Computed values

## Cu2InGaSe4 (space group I-4), +1% uniaxial strain along [110]
r2SCAN meta-GGA results
min. optical phonon freq. at Γ (imag. as negative): 60.19 1/cm

## Zn2CdHgS3Se (space group Pm), +1.2% biaxial strain in the (001) plane
evGW0@r²SCAN results
computed direct band gap: 1.607 eV